DFT results

TiTaAl2 (P4/mmm) by r²SCAN (remark: without LO-TO splitting) → highest Γ-point phonon frequency 315 cm-1
Ti2Cd (I4/mmm), +0.8% biaxial strain in the (001) plane by r²SCAN (remark: without LO-TO splitting) → highest Γ-point phonon frequency 279 cm-1